r2SCAN predicts that an O atom (bonded to 1 In, 1 Ga and 1 Zn; 2.97 Å from the defect) at an O vacancy (charge +2; the missing O was bonded to 2 In and 1 Ga; nearest metals Ga at 1.7 Å, In at 2.5 Å, In at 2.7 Å, Zn at 3.1 Å and In at 3.4 Å) in amorphous InGaZnO4 of low density (4.75 g/cm³) (remark: not checked against measurements; a learned potential made the glass; without the cell's charged background, about 0.2 eV higher per unit of positive charge; with the core hole its sign may differ) has an O 1s binding energy shift in the initial-state approximation, relative to the O mean in the pristine film of 0.75 eV and an initial-state O 1s core-level binding energy shift relative to the same atom in the defect-free structure of 0.24 eV.